TaReMoP₃ (space group #8)
functional: DFT-r2SCAN
average distance from the Re site to its 6 nearest neighbors: 2.456 Å

Hf₂TaReS₄Se₄ (space group #12)
functional: r2SCAN+D3(BJ)
average distance from the Re site to its 6 nearest neighbors: 2.477 Å

ZrReS₄ (space group #8)
functional: r2SCAN+D3(BJ)
average distance from the Re site to its 6 nearest neighbors: 2.402 Å